DFT results

DFT (PBEsol) gives CdAl4As4Se in Cm, No. 8 a lattice parameter along the a axis of 7.008 angstrom, a b of 4.060 angstrom, a lattice parameter c of 16.88 angstrom, a density of 4.181 g/cc, an average nearest-neighbor distance ⟨dNN⟩ of 2.464 angstrom and an average nearest-neighbor distance around As (CN = 4) of 2.475 angstrom.
r2SCAN+D3(BJ) gives a free-standing 2D crystal of Zr2Sn2S7Se in Pm, No. 6 (1-layer) a me* of 0.37 mₑ.
vdW-DF2 gives a Sc_Bi center in MgBi2O6 in P42/mnm, No. 136 (1 out of 8) (remark: doubtful: it includes the strain energy of another functional's geometry) an energy of substitution of -4.87 eV.
r2SCAN+D3(BJ) predicts that TiSn4S5Se5 in P3m1 has a lattice parameter along the a axis of 3.696 angstrom and a lattice parameter c of 30.25 angstrom.
Stillinger-Weber (force field) predicts that CdZn4SeS3Te in C2, No. 5 has an atomic volume of 23.2 A^3/atom.
SG4 gives CdNbVO6 in Amm2 a calculated VBM–CBM gap of 2.34 eV.
DFT (r2SCAN) predicts that a Ta_Ni center in B2 NiMn in Pm-3m, No. 221 (1 out of 16) has an energy of substitution of 1.12 eV.
DFT (PBEsol) predicts that LaPdNi4 in Cmmm, No. 65 has a density of states N(E) averaged over approximately EF ± 0.4 eV of 1.228 states/eV per atom, an electron spin polarization in an energy window around EF of -19.02 % and a largest local spin magnetic moment μ_spin of 0.241 μB.
HISS gives a free-standing 2D crystal of Zr2VSe6 in R-3, No. 148 (1-layer) (remark: doubtful) a calculated VBM–CBM gap of 0.75 eV.
hybrid DFT (HSE06) gives the (100) surface of Co3Ag2Cu2 in I4mm (6.6 Å film) a net magnetic moment μ of 0.87 Bohr magnetons per atom.
PET-OMAD-S (machine-learned potential) gives a H_i^× center in Ba3Pd4Au4 in I-42m, No. 121 (supercell size: 33 atoms, reference: pure elements) a formation enthalpy of -0.20 eV.
DFT (PBEsol) predicts that a Mo_V center in A15 V3Sn in Pm-3n, No. 223 (8.33% Mo-doped) has a density of states N(E) averaged over approximately EF ± 0.4 eV of 1.263 states/eV per atom.
DFT (r2SCAN) predicts that a (001)-oriented RhCo3Ni2Al6 surface in C2/m, No. 12 (12.2 Å slab) (remark: doubtful) has a specific surface energy of 2.08 J m-2.
DFT (PBEsol) gives Al2B4AsP3Sb2 in Cm, No. 8 a hole effective mass (harmonic mean over directions) of 0.281 mₑ, a Hill shear modulus of 73.23 GPa, an aggregate Young's modulus Y (VRH) of 178.1 GPa, a highest Gamma-point phonon wavenumber of the calculated cell of 704.3 cm^-1, a ΔH_mix relative to AlB2P2Sb (P3m1) and AlB2As2Sb (P3m1) of -23.14 meV/atom and a Poisson's ratio (Hill) of 0.216.
DFT (r2SCAN) predicts that an Ag_S^× center (next to 1 Ag, 2 Cr and 1 Ta) in Ag2Cr3TaS8 in R-3m, No. 166 (28 atoms/cell) has a density of states N(E) averaged over approximately EF ± 0.4 eV of 0.149 states/eV per atom, an electron spin polarization in an energy window around EF of -53.53 %, a total magnetic moment per cell of 16.99 μB and a largest local spin magnetic moment μ_spin of 3.046 μB.
DFT (r2SCAN) gives a Ge_Ga center in NbAgGa2 in P4/mmm, No. 123 (1 out of 16) an energy of substitution of 0.57 eV.
DFT (r2SCAN) gives Ba2Au3 in R-3m, No. 166 a lattice parameter along the a axis of 4.816 angstrom and a lattice parameter c of 23.95 angstrom.
HSE06+D3(BJ) gives a free-standing 2D crystal of TaNiTe2 in Pmna, No. 53 (1-layer) a work function Φ of 4.45 eV.
hybrid DFT (HSE06) gives an As_Se center (next to 3 Cu and 1 Si) in Cu2SiSe3 in Imm2, No. 44 (1 out of 15) an energy of substitution of 1.48 eV.
DFT (r2SCAN) predicts that a (110)-oriented MoP surface in I41md, No. 109 (4.5 Å slab) has a specific surface energy of 2.06 J m-2.
r2SCAN+rVV10 predicts that a (11-20)-oriented NiPtBi2 surface in P-3m1, No. 164 (8.5 Å slab) has a density of states N(E) averaged over approximately EF ± 0.2 eV of 0.528 states/eV per atom.
DFT (r2SCAN) gives a neutral H interstitial in Ca2Pt7CuP3 in I-4m2 (26-atom cell, from the pure elements) a formation enthalpy of 0.58 eV.
hybrid DFT (HSE06) gives the (001) surface of Ir2NiO6 in P42/mnm (13.9 Å film) a net magnetic moment μ of 0.37 Bohr magnetons per atom.
HISS gives a (11-20)-oriented V3Mo2 surface in R-3m, No. 166 (6.3 Å slab) a calculated VBM–CBM gap of 0.00 eV.
mBEEF predicts that a W_Mo center (site 1 of 3) in Mo3VS3Te5 in P1, No. 1 (1 out of 6) has a density of states N(E) averaged over approximately EF ± 0.4 eV of 0.306 states/eV per atom.
DFT (PBEsol) predicts that Hf3RhCo2Al3 in P-62m, No. 189 has a bulk elastic modulus of 164 GPa.
DFT (r2SCAN) gives a V_Zn^× center (site 2 of 3) in HgZn3S3Te in R3m, No. 160 (32 atoms/cell) an avg. 1NN radial relaxation around the defect (+ outward, − inward) of -0.042 angstrom and a maximum host-atom displacement of 0.190 angstrom.
revTPSS gives the (100) surface of SbAlTe3 in P-1 (8.1 Å film) an E_vac − E_VBM of 5.33 eV.
hybrid DFT (HSE06) gives a Ga_Sb^× center (site 5 of 5) in Ga2Al5As2Sb5 in R3m, No. 160 (42 atoms/cell) a calculated HOMO-LUMO gap of 0.000 eV.
MACE-MPA-0+D3(BJ) (machine-learned potential) gives Y2STeSe in Cm a Hill shear modulus of 13.22 GPa, an aggregate Young's modulus Y (VRH) of 34.28 GPa, a highest Gamma-point phonon wavenumber of the calculated cell of 271.5 cm^-1, a ΔH_mix relative to Y2SSe2 (R3m) and Y2STe2 (R3m) of 13.30 meV/atom and a Poisson's ratio (Hill) of 0.296.
DFT-LDA predicts that FeZn in P4/mmm, No. 123 has a net magnetic moment μ of 1.21 Bohr magnetons per atom.
DFT (r2SCAN) predicts that a (010)-oriented AuAg3 surface in Cmcm, No. 63 (9.9 Å slab) has a calculated VBM–CBM gap of 0.00 eV.